First-principles data

We ran PBEsol on BeCd3Te4 in I-42m and found that its formation energy per atom is -0.36 eV/atom.
We ran HISS on a CrInO₃(100) slab in Pnma (thickness t = 5.4 Å) (remark: not the ground state) and found that its ionization potential is 7.02 eV.
We ran r²SCAN on Ge₃Ir₄MgSr₂ in P4̄m2 and found that its lattice parameter along the a axis is 4.227 Å and its unit-cell parameter c is 10.61 Å.
When CrPt₅ in P6̄2m is calculated with r²SCAN, the calculated energy band gap is 0.00 eV.
We ran HSE06 on the (001) surface plane of potassium cyanide (KCN) in Pmmn (thickness t = 21.1 Å) and found that its calculated direct band gap is 6.571 eV.
When Ge₃MoSi₃W₂ in Fmm2 is calculated with PBEsol (remark: doubtful: it relaxed to a cell whose proportions differ from the given one's by over 8%), the DOS within ~0.4 eV of E_F is 0.202 states/eV per atom.
When a neutral vacant scandium site (VSc) in CuIrSc₂ in Fm3̄m (32-atom supercell, elemental reference states) is calculated with vdW-DF3-opt2 (remark: doubtful: it includes the strain energy of another functional's geometry), the formation energy E_f is 3.08 eV.
When a mercury substitutional on gallium (HgGa) in As₃GaHf₂ in P4̄m2 (1-in-8 replacement) is calculated with PBEsol, the ΔE_sub is 1.07 eV.
We ran PBEsol on HgSbTeI in Cm and found that its V/N is 34.3 Å³ per atom.
When HfNi₅RuZn in Amm2 is calculated with PBEsol, the formation energy per atom is -0.18 eV/atom.
We ran r²SCAN on an IrKSe₂(112̄0) slab in R3̄m (thickness t = 7.7 Å) and found that its mean NN distance is 2.629 Å, its vertical distance between the film's topmost and bottommost nuclei is 6.843 Å and its shortest interatomic distance d_min is 2.382 Å.
When a neutral hydrogen interstitial (Hᵢ) in ordered Ga₀.₂₅Al₀.₇₅N in I4̄2m (40-atom supercell, elemental reference states) is calculated with r²SCAN, the formation energy E_f is 3.64 eV.
When PtTa₈ in I4/mmm is calculated with PET-OMat-S (machine-learned potential), the lowest q = 0 optical phonon frequency ν_opt (minus sign if imaginary) is 86.98 cm-1.
We ran r²SCAN on a niobium substitutional on vanadium (Nb_V) (site 1 of 4) in F₃O₃V₂ in P1 (1-in-12 replacement) (remark: doubtful: two programs disagree under PBEsol) and found that its ΔE_sub is -1.40 eV.
We ran rev-vdW-DF2 on a PoTi(101̄0) slab in P6₃/mmc (thickness t = 12.9 Å) (remark: doubtful: it includes the strain energy of another functional's geometry) and found that its surface energy σ is 0.41 J m⁻².
When an AuLa₂Si₂Zn(112̄0) slab in P6̄m2 (thickness t = 6.4 Å) is calculated with r²SCAN, the vacuum work function is 3.71 eV.